DFT results

- Al(C2H5)2(dmap) adsorbed on Al-terminated Ni2Al3(10-11), dmap: 1-dimethylamino-2-propoxide: detailed balance with unit sticking on r²SCAN+rVV10//rev-vdW-DF2 (remark: the same calculation in rev-vdW-DF2 missed its lab check on binding energies) lg(k$_{des}$/s⁻¹) at T = 200 °C -2.8, lg(k$_{des}$/s⁻¹) at T = 300 °C 0.9, lg(k$_{des}$/s⁻¹) at T = 400 °C 3.5
- a free-standing (100) film of 6 cation layers cut from θ (C2/m) Al2O3, indexed on a 11.8 × 2.9 × 5.6 Å cell, 2×1 cell, with 1 × (3 O replaced by 2 N) on each face per 33 Å² cell: r²SCAN on r²SCAN+rVV10 geometries (remark: not checked against measurements) surface energy γ (mean of both faces, relative to the crystal and free NH3 and H2O at 0 K) 4.49 J m-2, ΔE vs. bulk α (corundum, R$\bar{3}$c) and free NH$_{3}$, H$_{2}$O, 0 K 814.8 meV per cation, polymorph energy difference, parent bulk minus α (corundum, R$\bar{3}$c) 54.6 meV per cation, reaction energy ΔE of the bare slab with NH$_{3}$, giving off H$_{2}$O, per 3 O removed and 2 N incorporated (ΔE < 0 favourable) 7.503 eV, abs(E$_{vac}$(top face) − E$_{vac}$(bottom face)) 0.00 eV
- bare Co(0001), W atom (bonded to 5 Cl, and to 4 Co of the surface) of intact adsorbed WCl5, coverage 1.19 per nm²: r²SCAN ΔSCF on r²SCAN+rVV10 geometries (remark: its lab check passed, but had no case like this; its calibration, in a metal, may not carry over; about the mean of a spin-split line; may include a change of magnetic state; less sure for a transition metal in a compound) W 4f7/2 core-level binding energy (CLBE, Fermi-level reference, aligned to one measured peak) 32.01 eV
- Ir(111), with a quarter layer of O in fcc hollows (2×2), C atom (bonded to 2 H and 2 C) of intact adsorbed EtCOOH, coverage 0.98 per nm²: r²SCAN ΔSCF on r²SCAN+rVV10 geometries (remark: its lab check passed, but had no case like this; at best metastable, as a reacted form is lower; the hole is probably overscreened in this small cell) C 1s core-level binding energy (CLBE, Fermi-level reference, aligned to one measured peak) 285.37 eV
- In-Ga-O in the amorphous phase (In:Ga at. ratio 2:1), In atom (bonded to 6 O; to 7 O without the defect; 2.41 Å from the defect) at an O vacancy (charge +2; the missing O was bonded to 4 In; nearest metals In at 2.1 Å, In at 2.2 Å, In at 2.4 Å, In at 2.7 Å and In at 3.2 Å): LAK on r²SCAN geometries (remark: such values missed their lab check, which had only other elements; a learned potential made the glass) ¹¹⁵In NQCC (C_Q) -173 MHz
- Si$_{2}$H$_{6}$* → SiH$_{3}$SiH$_{2}$* + H* over Si-terminated Mo$_{3}$Si(110) in the presence of 3.7 N(CH$_{3}$)$_{2}$ per nm², periodic surface cell of 1.35 square nanometres: harmonic transition-state theory on RPBE//rev-vdW-DF2 (remark: the layer rearranges into a higher form than its reference, and a lower one may exist; an adsorbate has partly split; the saddle has no imaginary mode on a rigid slab; the search may have missed a lower arrangement of the layer) log10 k$_{b}$ (s⁻¹ per site, unit coverages) at 300 °C 9.4
- gallium nitride in P6$_{3}$mc, Ge_Ga at the perfect basal screw dislocation, Burgers vector 1/3⟨11-20⟩, line along ⟨11-20⟩, core structure: shuffle set, in the middle of a six-membered ring, one defect per 12.7 Å of line: r2SCAN shortest interatomic distance to Ge at the core in charge state +1 1.86 angstrom, Löwdin Q(Ge), core site, charge state +1 1.25 e, distance from the dislocation core center to the most stable site, q = +1 4.0 angstrom, Voronoi excess volume, before segregation, of its most favourable core site at charge +1 0.1 %
- SiMe3(NMe2) adsorbed on graphite(0001), molecular adsorbate, areal density 0.77 nm⁻²: r²SCAN+rVV10 min. nonbonded d(H···C), H in adsorbate, C in surface 2.72 angstrom